First-principles data

a-Ge0.21Se0.79 was studied in r²SCAN+rVV10 (remark: a learned potential made the glass; this method failed its lab check; its conductivities tend to be low), where its κ_AF(300 K) equals 0.131 W m-1 K-1 and its D_th at 300 K equals 0.103 mm²/s. a-Si-H-N (12 at.% H and 11 at.% N, balance Si, 2.251 g/cc) was studied in r²SCAN+rVV10 (remark: a learned potential made the glass; this method failed its lab check; its conductivities tend to be low), where its κ_AF(300 K) equals 0.672 W m-1 K-1 and its D_th at 300 K equals 0.389 mm²/s. a-La0.57Hf0.43O1.715 was studied in r2SCAN meta-GGA (remark: a learned potential made the glass), where its ε(0) equals 23.611. Within HSE06 hybrid DFT, Bi on Ta's site in amorphous Ta2O5 (mean over sites) (remark: this method failed its lab check; a learned potential made the glass; the carrier often lies away from the defect) is found to have a donor level (+/0) above E_v of 1.66 eV, a donor level (+/0) below E_c of 3.23 eV, a transition level (+/-) above E_v of 1.95 eV, a transition level (+/-) below E_c of 2.93 eV, a transition level (+/2-) above E_v of 1.75 eV and a transition level (+/2-) below E_c of 3.13 eV. Within r²SCAN+rVV10, a-Hf0.5Si0.29La0.21O1.895 (remark: a learned potential made the glass) is found to have a mass density ρ_m of 6.71 g cm⁻³. a-Ge0.25Si0.07Sb0.2Te0.48 was studied in r²SCAN+rVV10 (remark: a learned potential made the glass), where its high-frequency dielectric constant ε_∞ equals 18.7 and its static permittivity ε_s equals 35.1. a-Ga0.17Te0.77Se0.06 was studied in r²SCAN+rVV10 (remark: a learned potential made the glass), where its specific heat capacity in the harmonic approximation at 100 K equals 0.175 kJ/(kg K), its specific heat capacity in the harmonic approximation at 150 K equals 0.196 kJ/(kg K), its specific heat capacity in the harmonic approximation at 200 K equals 0.204 kJ/(kg K), its specific heat capacity in the harmonic approximation at 250 K equals 0.209 kJ/(kg K), its specific heat capacity in the harmonic approximation at 300 K equals 0.211 kJ/(kg K) and its specific heat capacity in the harmonic approximation at 400 K equals 0.214 kJ/(kg K). Within r²SCAN+rVV10, a-Al0.52Lu0.21Hf0.18Si0.09O1.635 (remark: a learned potential made the glass; this method failed its lab check; its conductivities tend to be low) is found to have a κ_AF at 100 K of 0.362 W m-1 K-1, a κ_AF at 150 K of 0.533 W m-1 K-1, a κ_AF at 200 K of 0.666 W m-1 K-1, a κ_AF at 250 K of 0.766 W m-1 K-1, a κ_AF at 400 K of 0.934 W m-1 K-1 and a κ_AF at 500 K of 0.989 W m-1 K-1.